The reaction AlMe2(OiPr) → C5H12AlO* + H* (by C-H scission; AlMe2(OiPr) = isopropoxodimethylaluminium) at a full inhibitor layer of acetylacetone (enol) (bound by Hacac → C5H7O2* + ½ H2; 2.7 per nm²) on clean copper (111) surface (1.48 nm² supercell, gas pressure 10 Pa) was studied in transition-state theory on rev-vdW-DF2//r²SCAN+rVV10 (remark: not checked against measurements; the inhibitors move aside, over an unknown barrier; with estimated vibrations), where its log10(k/s⁻¹) from the adsorbed state at 250 °C equals -6.3.
Within transition-state theory on r²SCAN+rVV10, the reaction MoF6 → MoF5* + F* on TiN(111) slab with NH groups filling all the positions that would continue the N sublattice (0.93 nm² supercell, gas pressure 10 Pa) (remark: this method missed its lab check on sticking probabilities; a structure isn't fully relaxed) is found to have a log10 of the rate constant of the reverse reaction in s⁻¹ at 250 °C of 1.2.
Within transition-state theory on ωB97M-V//r²SCAN+rVV10, the reaction Mo(NMe2)3* + H2 → MoH(NMe2)2* + HNMe2 (with further changes of bonds) on hydroxylated monoclinic ZrO2(-111), with 4.5 bridging OH per nm², carrying the product of O-H* + Mo(NMe2)4 → O-Mo(NMe2)3* + HNMe2 (1.33 nm² cell, gas at 10 Pa) (remark: not checked against measurements; a barrierless path may exist; a bond of the adsorbed molecule is much longer than in the gas; a structure isn't fully relaxed; includes a rearrangement of the surface; other bonds change too; the precursor's own reaction is doubtful) is found to have a log10 of the net rate per site in s⁻¹ at 150 °C, for this reaction in the absence of competing ones of -7.6, a log10 of the net rate per site in s⁻¹ at 250 °C, for this reaction in the absence of competing ones of -5.7, a log10 of the net rate per site in s⁻¹ at 350 °C, for this reaction in the absence of competing ones of -4.4 and a log10 of the net rate per site in s⁻¹ at 450 °C, for this reaction in the absence of competing ones of -3.5.
Within transition-state theory on optB88-vdW//r²SCAN+rVV10, the reaction Cl* + HfCp(NMe2)3 → NMe2* + Hf(C5H5)Cl(NMe2)2 (HfCp(NMe2)3 = (cyclopentadienyl)tris(dimethylamido)hafnium) on α-cristobalite SiO2(101) surface with 4.9 Cl atoms per nm² (1.63 nm² supercell, gas pressure 10 Pa) (remark: r2SCAN+rVV10 missed its lab check on sticking probabilities; a lower path may exist) is found to have a log10 of the net rate per site in s⁻¹ at 150 °C, for this reaction in the absence of competing ones of -6.1, a log10 of the net rate per site in s⁻¹ at 250 °C, for this reaction in the absence of competing ones of -5.7, a log10 of the net rate per site in s⁻¹ at 350 °C, for this reaction in the absence of competing ones of -5.4 and a log10 of the net rate per site in s⁻¹ at 450 °C, for this reaction in the absence of competing ones of -5.1.
Within r²SCAN+rVV10, trimethoxy(propyl)silane adsorbed on bare cubic TaN(100), distorted (1.54 nm² cell) (remark: a structure isn't fully relaxed; the ideal slab's distortion is peculiar to this cell) is found to have a minimum interatomic distance between Si of the adsorbed molecule and N of the substrate surface of 1.74 angstrom, a minimum interatomic distance between O of the adsorbed molecule and Ta of the substrate surface of 2.19 angstrom, a maximum relative elongation of the molecule's Si–O bonds on adsorption of 15 % and a net QTAIM (Bader) charge of the adsorbed species of 0.00 e.
Within transition-state theory on r²SCAN+rVV10, the reaction [C4H9S]* + MoO2Br2 → Br* + [C4H9S]MoO2Br at a full inhibitor layer of butanethiol (bound by BuSH → C4H9S* + ½ H2; 6.1 per nm²) on bare W(110) (1.48 nm² cell, gas at 10 Pa) (remark: not checked against measurements; from a constrained structure, not a true saddle; the adsorbed precursor is ionized, so this holds only at about one per cell; the top may be a constrained point on the way into the layer; with estimated vibrations) is found to have a log₁₀ of the Arrhenius prefactor for the surface reaction starting from the adsorbed state, in s⁻¹, at 400 °C of 12.2 and a log10(k/s⁻¹) from the adsorbed state at 400 °C of -9.1.
The reaction O-H* + HfCp(OMe)3 → O-Hf(C5H5)(OMe)2* + MeOH (HfCp(OMe)3 = (cyclopentadienyl)trimethoxohafnium) on Ru(0001) surface covered by disordered RuO2 with 3.8 OH/nm² (Ru native-oxide model) (1.57 nm² supercell, gas pressure 10 Pa) was studied in transition-state theory on rev-vdW-DF2//r²SCAN+rVV10 (remark: this method missed its lab check on sticking probabilities; a by-product's leaving isn't counted; a structure isn't fully relaxed; assumes that the by-product leaves before the product settles; includes a change of the surface's moments; includes a rearrangement of the surface; its electronic state is in doubt; no saddle was found; one patch of a glass that a learned potential made; the path is probably at a poor site; with estimated vibrations), where its log10 of the net rate per site in s⁻¹ at 150 °C, for this reaction in the absence of competing ones equals -0.4, its log10 of the net rate per site in s⁻¹ at 250 °C, for this reaction in the absence of competing ones equals 2.0, its log10 of the net rate per site in s⁻¹ at 350 °C, for this reaction in the absence of competing ones equals 1.4 and its log10 of the net rate per site in s⁻¹ at 450 °C, for this reaction in the absence of competing ones equals 0.9.
The reaction [C6H17N2Si]* + CoCp2 → C5H5* + [C6H17N2Si]Co(C5H5)* (CoCp2 = bis(cyclopentadienyl)cobalt) at a full inhibitor layer of bis(dimethylamino)dimethylsilane (bound by SiMe2(NMe2)2 → SiC6H17N2* + ½ H2; 1.9 per nm²) on bare Ru(0001) (1.57 nm² cell) was studied in r²SCAN+rVV10 (remark: not checked against measurements; from a constrained structure, not a true saddle), where its TS energy relative to separated reactants equals 1.57 eV and its Ea from the adsorbed state equals 2.30 eV.
Tricarbonyl(trimethylenemethane)ruthenium adsorbed on GaN(0001) with 3/4 ML OH and 1/4 ML H2O on the top-layer Ga atoms (1.05 nm² supercell) was studied in ωB97M-V//r²SCAN+rVV10 (remark: not checked against measurements; the polar slab has an unscreened field; the slab has a lower form), where its adsorption energy of the intact molecule, negative when bound equals -0.53 eV.
H2 adsorbed on amorphous TiO2 surface with 4.1 OH groups per nm² after bis(tert-butylimido)bis(dimethylamido)molybdenum reacts with O-H* to form O-Mo(NtBu)2(NMe2)* and release dimethylamine (1.46 nm² supercell) was studied in rev-vdW-DF2//r²SCAN+rVV10 (remark: not checked against measurements; one patch of a glass that a learned potential made; the precursor's own reaction is doubtful), where its adsorption energy of the intact molecule, negative when bound equals -0.11 eV.
Within r²SCAN+rVV10, HfCl4 adsorbed on a full inhibitor layer of (dimethylamino)trimethylsilane (bound by SiMe3(NMe2) → SiMe3(NMe2)*; 0.9 per nm²) on Al2O3 (amorphous, 7.2 surface F per nm²) (1.11 nm² supercell) (remark: not checked against measurements; includes a rearrangement of the surface; one patch of a glass that a learned potential made; the slab has a lower form) is found to have an adsorption energy of the intact molecule, negative when bound of -1.43 eV.
Within rev-vdW-DF2//r²SCAN+rVV10, the reaction O-H* + HfCl4 → O-HfCl3* + HCl at a full inhibitor layer of phenylphosphonic acid (bound by PhPO3H2 + OH* → PC6H5O3* + H* + H2O; 3.3 per nm²), less one molecule per cell, on amorphous HfO2 surface with an OH density of 6.7 nm⁻² (1.19 nm² supercell) (remark: not checked against measurements; one patch of a glass that a learned potential made) is found to have a reaction energy from the separated reactants to the separated products of -0.43 eV.
Within HSE06-D3(BJ)//r²SCAN+rVV10, the reaction Ge-H* + SiH3Cl → Ge-Cl* + SiH4 on Si0.5Ge0.5(100)-(2×1), with one H on each dimer atom (1.22 nm² cell) (remark: r2SCAN+rVV10 missed its lab check on barriers; one random arrangement of the alloy) is found to have an Ea from the adsorbed state of 1.61 eV and a TS energy relative to separated reactants of 1.20 eV.
Within transition-state theory on rev-vdW-DF2//r²SCAN+rVV10, the reaction Si(NCO)4 → Si(NCO)3* + NCO* at a full inhibitor layer of butanethiol (bound by BuSH → C4H9S* + ½ H2; 5.9 per nm²), less one molecule per cell, on clean molybdenum (110) surface (1.54 nm² supercell, gas pressure 10 Pa) (remark: not checked against measurements; from a constrained structure, not a true saddle; the inhibitors move aside, over an unknown barrier; the product can fall back, so it assumes a further step that takes 1 s; the top may be a constrained point on the way into the layer; with estimated vibrations) is found to have a log10 of the net rate per site in s⁻¹ at 150 °C, for this reaction in the absence of competing ones of -14.4, a log10 of the net rate per site in s⁻¹ at 250 °C, for this reaction in the absence of competing ones of -12.1 and a log10 of the net rate per site in s⁻¹ at 350 °C, for this reaction in the absence of competing ones of -12.7.
Within transition-state theory on r²SCAN+rVV10 (no better than guessing on published processes), the initial uptake of MoO2Cl2 with no inhibitor on Si0.5Ge0.5(100)-(2×1):H with one H bonded to each dimer atom versus amorphous HfO2 with 6.7 OH per square nanometre (precursor supplied at 10 Pa) (remark: this method missed its lab check on sticking probabilities; first steps on ideal surfaces, not a film's selectivity; one patch of a glass that a learned potential made; the limits are for a further step that takes 1 s or no time; this approach missed its lab check on selectivity) is found to have a lower bound on log10 S at 250 °C (S being the uptake rate on H-terminated SiGe divided by that on HfO2) of -9.8, a lower bound on log10 S at 400 °C (S being the uptake rate on H-terminated SiGe divided by that on HfO2) of -9.1, a lower bound on log10 S at 550 °C (S being the uptake rate on H-terminated SiGe divided by that on HfO2) of -8.1, an upper bound of the log10 uptake rate on hydrogen-terminated SiGe relative to HfO2 at 250 °C of -7.1, an upper bound of the log10 uptake rate on hydrogen-terminated SiGe relative to HfO2 at 400 °C of -6.5 and an upper bound of the log10 uptake rate on hydrogen-terminated SiGe relative to HfO2 at 550 °C of -6.0.
Tetrakis(dimethylamido)hafnium adsorbed on a full inhibitor layer of bis(dimethylamino)dimethylsilane (bound by SiMe2(NMe2)2 + H* → SiC4H12N* + C2H7N; 2.8 per nm²) on wurtzite-type CoO(0001) surface with a bridging OH coverage of 5.7 nm⁻² (model of the native oxide of Co) (1.40 nm² supercell) was studied in transition-state theory on HSE06-D3(BJ)//r²SCAN+rVV10 (remark: not checked against measurements; with estimated vibrations), where its log10 k_des (k_des in s⁻¹) for desorption of the intact molecule at 150 °C equals 12.5.
H2 adsorbed on a full inhibitor layer of butylphosphonic acid (bound by BuPO3H2 → PC4H10O3* + H*; 3.8 per nm²) on bare TiSi2(001) in the C54 phase (1.57 nm² supercell) was studied in r²SCAN+rVV10 (remark: the slab has a lower form), where its μ_cell(after adsorption) − μ_cell(before adsorption), positive for the positive end outward equals 0.00 e Å, its work function change ΔΦ on adsorption equals -0.01 eV, its ΔE_ZPE of adsorption equals 0.07 eV and its entropy change on adsorption (harmonic approximation, 250 °C, 1 bar) equals -88 J/(mol K).
The reaction O-H* + Ru(dmbd)(CO)3 → O-Ru(CO)3(dmbd·H)* (Ru(dmbd)(CO)3 = tricarbonyl(2,3-dimethylbutadiene)ruthenium) on amorphous InGaZnO4 surface with an OH density of 6.9 nm⁻² (1.16 nm² supercell) was studied in HSE06-D3(BJ)//r²SCAN+rVV10 (remark: r2SCAN+rVV10 missed its lab check on barriers; a lower path may exist; one patch of a glass that a learned potential made; the slab has a lower form), where its Ea from the adsorbed state equals 1.81 eV and its TS energy relative to separated reactants equals 0.85 eV.
Bis(ethylcyclopentadienyl)ruthenium adsorbed on a full inhibitor layer of butanethiol (bound by BuSH → C4H9S* + H*; 4.4 per nm²), less one molecule per cell, on clean NiSi(010) facet (space group No. 62 in the Pnma setting, shortest lattice vector b) (1.13 nm² supercell, gas pressure 10 Pa) was studied in transition-state theory on optB88-vdW//r²SCAN+rVV10 (remark: not checked against measurements; a better pose may have been missed; the reference layer relaxed to a lower form; the slab has a lower form; with estimated vibrations), where its log10 of the equilibrium fractional coverage by the intact molecule at 250 °C, ignoring reactions equals -7.0.
The reaction Ru(EtCp)2 → Ru(EtCp)* + EtCp* (opening one of the surface's Si-N bonds; Ru(EtCp)2 = bis(ethylcyclopentadienyl)ruthenium) on amorphous Si3N4 with 4.3 F and 4.3 NH per nm² (1.16 nm² cell, gas at 10 Pa) was studied in transition-state theory on rev-vdW-DF2//r²SCAN+rVV10 (remark: this method missed its lab check on sticking probabilities; crowded by its periodic images; its edge-sharing tetrahedra may be unusually reactive; one patch of a glass that a learned potential made; the slab has a lower form; with estimated vibrations), where its log10(k/s⁻¹) from the adsorbed state at 250 °C equals -14.1.
Within optB88-vdW//r²SCAN+rVV10, MoCl5 adsorbed on a full inhibitor layer of bis(dimethylamino)dimethylsilane (bound by SiMe2(NMe2)2 + H* → SiC4H12N* + C2H7N; 2.0 per nm²), less one molecule per cell, on amorphous MoO3 surface bearing 4.1 OH groups per square nanometer, a model of the native oxide on Mo metal (1.46 nm² supercell) (remark: not checked against measurements; it binds more strongly between the inhibitors; one patch of a glass that a learned potential made) is found to have an adsorption energy of the intact molecule, negative when bound of -1.51 eV.
Within transition-state theory on optB88-vdW//r²SCAN+rVV10, the reaction C5H7O2* + H2O → Hacac + OH* at a full inhibitor layer of acetylacetone (enol) (bound by Hacac → C5H7O2* + ½ H2; 2.4 per nm²) on clean platinum (111) surface (1.67 nm² supercell, gas pressure 10 Pa) (remark: r2SCAN+rVV10 missed its lab check on layers' densities and losses; other bonds change too) is found to have a −kB d ln k_des/d(1/T) of the gaseous product at 250 °C of 0.82 eV and a log10 of the rate coefficient for desorption of the gaseous product in s⁻¹ at 250 °C of 10.4.